With r²SCAN-D4//ωB97X-D3(BJ), we obtain for gaseous GaCl2(NC4H8) (name: dichloro(pyrrolidino)gallium) (remark: not checked against measurements) an adiabatic ionisation energy of 7.81 eV, an adiabatic electron affinity (AEA) of 1.34 eV and an anion VDE of 2.32 eV.

Calculations on gaseous BMe2(NHMe) (name: dimethyl(methylamino)borane) with ωB97M-V//ωB97X-D3(BJ) (remark: not checked against measurements) yield an adiabatic ionisation energy of 8.97 eV.

With PBE0-D3(BJ)//ωB97X-D3(BJ), we obtain for gaseous RuBr2(CO)2 (name: dibromodicarbonylruthenium) (remark: not checked against measurements; a ground state's spin is unsure) an adiabatic ionisation energy of 8.98 eV.

Calculations on gaseous CF3C≡CF (name: tetrafluoropropyne) with r²SCAN-D4//ωB97X-D3(BJ) yield an adiabatic ionisation energy of 11.26 eV.

With ωB97M-V//ωB97X-D3(BJ), we obtain for gaseous CHCC (remark: not checked against measurements) an adiabatic ionisation energy of 9.14 eV.

Calculations on gaseous CHF2CF2CH2F (name: 1,1,2,2,3-pentafluoropropane) with ωB97M-V//ωB97X-D3(BJ) yield an adiabatic ionisation energy of 11.21 eV.

With B2GP-PLYP-D3(BJ)//ωB97X-D3(BJ), we obtain for gaseous ZrCl3 (name: zirconium trichloride) (remark: not checked against measurements) an adiabatic ionisation energy of 7.83 eV and a vertical electron affinity (VEA) of 1.27 eV.

With PBE0-D3(BJ)//ωB97X-D3(BJ), we obtain for gaseous GeI4 (name: germanium tetraiodide) (remark: not checked against measurements) an IE_ad (rearranged cation structure) of 8.96 eV and an adiabatic electron affinity (AEA) of 2.75 eV.

Calculations on gaseous WF5(OtBu) (name: (tert-butoxo)pentafluorotungsten) with ωB97M-V//ωB97X-D3(BJ) (remark: not checked against measurements; the ion is at best metastable) yield an adiabatic ionisation energy of 10.42 eV.

With B2GP-PLYP-D3(BJ)//ωB97X-D3(BJ), we obtain for gaseous Co(OH) (name: hydroxocobalt) (remark: not checked against measurements) an adiabatic ionisation energy of 7.81 eV, a vertical electron affinity (VEA) of 1.19 eV, an adiabatic electron affinity (AEA) of 1.26 eV and an anion VDE of 1.35 eV.

Calculations on gaseous TiBr2 (name: titanium dibromide) with B2GP-PLYP-D3(BJ)//ωB97X-D3(BJ) (remark: not checked against measurements) yield an adiabatic ionisation energy of 7.97 eV.

Calculations on gaseous C2F3 (name: trifluorovinyl radical) with ωB97M-V//ωB97X-D3(BJ) (remark: a ground state's spin is unsure) yield an adiabatic ionisation energy of 9.87 eV.